With HSE06+D3, we obtain for Mg₃Ge₂O₅(OH)₄ [P31m] a net magnetic moment of 0.00 μB/atom.

With r²SCAN+U, we obtain for Bi₂FeO₅ [Pmc2₁] a volume of 14.5 Å³/atom.